[EAM (force field)] cubic Ta7Co in Pm-3, -0.75% biaxial strain parallel to (001): strain energy Es = 1.955 meV per atom, mean biaxial stress (tension positive) = -2.388 GPa
[DFT (PBEsol)] CdInBiTe in R3m: lowest optical phonon frequency at Γ (imaginary shown as negative) = 23.44 cm^-1
[HSE06 hybrid DFT] orthorhombic Cs4AuH3 in Pmmm: a-axis lattice constant = 4.674 Å, lattice constant b = 6.867 Å, c lattice constant = 9.595 Å, density ρ = 3.945 g/cm³, mean nearest-neighbour distance = 3.255 Å
[PET-OMat-S (machine-learned potential)] orthorhombic CuGaSiSe4 in Aem2: isotropic aggregate VS = 2.105 km s⁻¹, elastic-constant Debye temperature TD = 240.8 K